Simulation summary

With r²SCAN+rVV10, we obtain for CsAc<sub>3</sub>Sb<sub>2</sub>Te<sub>2</sub> (R-3m) a D<sub>calc</sub> of 6.47 g/cm^3, a formation energy with respect to competing phases of 4 meV/atom and a cohesive energy E<sub>c</sub> of 4.50 eV/atom.

Calculations on the (10-10) surface of K<sub>2</sub>PtC<sub>2</sub> (P-3m1) with r2SCAN yield an IP of 1.92 eV.

With r²SCAN+rVV10 with independent particles and G0W0's gap, at 589 nm, we obtain for AlSbO<sub>4</sub> (aluminium antimonate) (Pna2<sub>1</sub>) (gap: G0W0, wavelength: 589, thickness: 500) a n at 589 nm (for ħω < direct E<sub>g</sub>) of 1.86 and a refractive-index anisotropy Δn at 589 nm (when below the direct energy gap) of 0.056.

With r2SCAN, we obtain for the (001) surface of Sn<sub>2</sub>TeSe (Pmc2<sub>1</sub>) an E<sub>surf</sub> of 0.13 J/m2.